formula; symmetry; case; theory; remark; result
tetragonal Au1 La1 Sb2; P4/nmm; -; r²SCAN+rVV10; -; magnetic moment 0.00 μB per atom
orthorhombic Ni1 Sc1 Si1; Pnma; reaction: uptake_O2; the RPA on a reaction (on r²SCAN's orbitals, with some energies from r²SCAN); with the correction of another form of a product; exothermicity of O₂ uptake (RPA) 10.99 eV per molecule